Computed values

LAK with a full core hole on r2SCAN geometries predicts that an O atom (neighbours In at 2.16 Å (which has 5 O), In at 2.19 Å (6 O), In at 2.25 Å (6 O), In at 2.26 Å (6 O)) in a-In–Ga–Zn–O with cation ratio In:Ga:Zn = 5:1:6 (defect-free, melt-quenched sample 6, broadened by 1 eV, energy scale aligned to the experimental peak of ZnO) (remark: such values missed their lab check; a learned potential made the glass) has an onset of the O K-edge absorption (where the cross-section reaches 0.25 Mb) of 531.90 eV, a centroid of the O K-edge absorption (over 528 to 548 eV) of 537.78 eV, a peak energy of the O K-edge absorption (1st of 2 peaks) of 534.1 eV and a peak energy of the O K-edge absorption (2nd of 2 peaks) of 536.8 eV.
DFT-r2SCAN predicts that a Zn atom (bonded to 4 O; to 5 O without the defect; 3.02 Å from the defect) at interstitial H (charge -1; as a hydroxyl; nearest metals Zn at 2.4 Å, Zn at 2.5 Å, In at 2.9 Å, Zn at 3.0 Å and In at 3.1 Å) in amorphous In-Zn oxide (In:Zn = 1:2) (remark: not checked against measurements; a learned potential made the glass; it may ionize in a larger cell; metals trap two of the electrons, and in HSE06 such forms are almost never as stable as charge +1; includes a lasting rearrangement of the glass; without the cell's charged background, about 0.2 eV higher per unit of positive charge; with the core hole its sign may differ) has an initial-state Zn 1s binding-energy shift (relative to its element's mean in the defect-free film) of 0.22 eV and an initial-state Zn 1s binding-energy shift (relative to the same atom without the defect) of 0.05 eV.
r2SCAN+rVV10 predicts that the reaction O-H* + InMe2(dmp) → O-InMe(dmp)* + CH4 (first ligand exchange; dmp = 3-dimethylaminopropyl) on α-cristobalite SiO$_{2}$(101) surface with 4.9 single silanol groups/nm² (simulation cell of area 1.63 nm²) (remark: not checked against measurements) has an adsorption energy before reaction (negative if bound) of -0.85 eV, a reaction energy (from the separated reactants to the separated products) of -1.74 eV, a reaction energy (from the separated reactants to the separated products, at the best site found) of -2.04 eV and a reaction energy (from the separated reactants to the adsorbed products, before desorption) of -1.48 eV.
PBEsol on r2SCAN+rVV10 geometries predicts that the WSi$_{2}$(110)/w-Al$_{0.86}$Sc$_{0.14}$N(0001)/WSi$_{2}$(110) heterostructure under short-circuit boundary conditions (8 cation planes thick, ordered alloy with zigzag chains of the rarer cation, tetragonal WSi2 strained to fit the film, abrupt single-domain model) (remark: the same calculation in r2SCAN+rVV10 missed its lab check; the electrode is strained by up to 7.7%; an electrode reconstructed; includes any change in the interface's bonding) has a change in the electron barrier on polarization switching (pointing away from the electrode minus toward it) of -0.39 eV.
LC-ωPBE-D3(BJ)/SMD//B3LYP-D4 predicts that neutral Ge–Si bond hydrolysis in Ge(SiH$_{3}$)(OH)$_{2}$–SiH$_{3}$ (SiGe cluster model) in water (1 extra explicit H2O, pure water, direct path, no adduct) (remark: this method missed its lab check; the change with temperature is unreliable; ωB97M-V's barriers for Ge and SiGe are far above those from measured etch rates) has a log10 of the Eyring rate per bond in s⁻¹ (80 °C, in pure water) of -14.6 and a log10 of the Eyring rate per bond in s⁻¹ (160 °C, in pure water) of -10.7.
RPBE//rev-vdW-DF2 predicts that the surface reaction Hf(HF)(NH)F_ads → Hf(NH)F_ads + HF_ads at the Hf/N-terminated (100) surface of HfN (remark: freeing the products takes more than this barrier; a reactant or product has no intact minimum) has an activation barrier from the adsorbed reactant of 0.15 eV.
DFT-r2SCAN predicts that P on Si's site next to a vacancy of O in HfSiO4 (I41/amd) (charge -1) has a Bader charge of O (mean over 2 atoms 3.2 Å from the defect's centre) of -1.49 e, a Bader charge of O (one atom 3.3 Å from the defect's centre, the lower in value of 2 sorts there) of -1.51 e, a Bader charge of O (one atom 3.3 Å from the defect's centre, the higher in value of 2 sorts there) of -1.44 e, a Bader charge of Hf (one atom 3.4 Å from the defect's centre) of 2.72 e, a Bader charge of O (mean over 2 atoms 3.7 Å from the defect's centre) of -1.49 e and a Bader charge of Hf (one atom 4.1 Å from the defect's centre) of 2.69 e.
LAK on r2SCAN geometries predicts that an O atom (bonded to 2 In and 1 Zn; to 3 In and 1 Zn without the defect; 1.96 Å from the defect) at interstitial H (charge +1; as a hydroxyl; nearest metals Zn at 2.3 Å, Ga at 2.5 Å, In at 2.6 Å, In at 3.4 Å and In at 3.4 Å) in amorphous In-Ga-Zn oxide (In:Ga:Zn = 4:1:1) (remark: such values missed their lab check; a learned potential made the glass; includes a lasting rearrangement of the glass) has a quadrupole coupling C_Q of ¹⁷O of 2.93 MHz.
DFT-PBEsol gives randomly placed Pd atoms on Ti sites in TiSi2 (Fddd) (2.9 per 100 lattice sites, or 9% of the Ti sites) a typical distance from Pd to the nearest Pd of 4.48 Å, a typical distance from Pd to the nearest Ti of 3.16 Å, a typical distance from Pd to the nearest Si of 2.54 Å, a typical distance from Ti to the nearest Ti of 3.16 Å, a typical distance from Ti to the nearest Si of 2.53 Å and a typical distance from Si to the nearest Si of 2.50 Å.
optB86b-vdW on r2SCAN geometries predicts that Mg interstitial migration in cubic TaC (tantalum carbide) (Fm$\bar{3}$m) (remark: not checked against measurements) has a migration barrier (in all three dimensions) of 1.68 eV and a solution energy at the highest saddle (against bulk Mg) of 11.32 eV.
DFT-HSE06 gives P-on-In defect near the interface of Al$_{2}$O$_{3}$ on an In-terminated InP(001) substrate (InP side of interface 1 (upper cation-terminated (001) face, against Al$_{2}$O$_{3}$), 0.4 Å deep, coordinated by 3 O + 2 P) (remark: one site in one model; a metastable level; a charge may be bound only by the small cell; this method missed its lab check) a transition level above valence band of InP (+1/0) of 0.55 eV, a transition level below conduction band of InP (+1/0) of 0.77 eV, a transition level above valence band of amorphous Al2O3 (+1/0) of 2.27 eV and a transition level below conduction band of amorphous Al2O3 (+1/0) of 3.16 eV.
r2SCAN molecular dynamics predicts that the recoil ejection of F from the surface of hydroxylated monoclinic HfO2(001), with 7.6 bridging OH per nm², then modified (added HF: 0.9 per nm²) (fluorine at a depth of 0.08 Å from the slab's highest atom, attached through 1 F–Hf bond, recoiling perpendicularly outward, 0 K, 1.06 nm² cell) (remark: not checked against measurements; the fragment may still share charge with the slab where its flight was stopped) has an outward kinetic energy left to the F once it has escaped (estimated after a recoil of 8.409 eV) of 0.13 eV.